First-principles data

We ran LDA on Cu2Ga6AsP3Te4 (Fmm2) (remark: doubtful: it includes the strain energy of another functional's geometry) and found that its energy of mixing ΔE_mix (reference states: CuGa₃As₂Te₂ and CuGa₃P₂Te₂, both in space group P4̄m2) is 0.787 meV/atom.